Calculated properties

[r²SCAN+U] Li4NiPdO6 (C2): shortest Ni–O distance = 1.88 Å, shortest Pd–O distance = 1.99 Å, shortest Li–O distance = 2.02 Å